First-principles data

Crystal  System  Method  Remark  Result
(0001)-oriented α-quartz (SiO2) with 9.7 × 10¹⁴ geminal surface hydroxyls per cm²  etch step (*O)2SiF2 + COF2(g) → (*O)SiF3 + *OCOF (COF2 breaking the Si-O back bond), A_cell = 1.44 nm²  HSE06-D3(BJ)//r²SCAN+rVV10 with a CCSD(T) cluster correction  r2SCAN+rVV10 missed its lab check on barriers  E(TS) − E(adsorbed reactants) 2.92 eV; ΔE_TS vs. isolated reactants 2.56 eV; reverse activation barrier 1.79 eV; effective activation energy E_a,eff (greatest rise from any state to any later state) 2.92 eV
silicon (110) passivated with hydrogen except at the sites involved  reaction AsH2* + H* → AsH* + H2(g) (elimination from an adsorbed fragment; the group's H leaves with the other site's H) at two bonded surface atoms (Si-AsH2 and Si-H), A_cell = 1.25 nm²  RPBE//r²SCAN+rVV10  not checked against measurements; a spin crossing wasn't calculated  activation energy 1.94 eV; overall barrier E_b (biggest climb from any state to a downstream state, up to and including desorption) 1.94 eV